[PBEsol] Ba3Au2 [R-3], at 3 GPa (remark: doubtful): nearest-neighbor distance averaged over all atoms = 3.211 Å, maximum distance from Ba to its first-shell neighbors = 3.893 Å
[PBEsol] Ti5Ge3 [P6_3/mcm], uniaxially strained by -3% along [1-100], zero transverse strain: nearest-neighbor distance averaged over all atoms = 2.534 Å, minimum distance from Ti to its nearest neighbors = 2.508 Å, maximum distance from Ti to its first-shell neighbors = 3.224 Å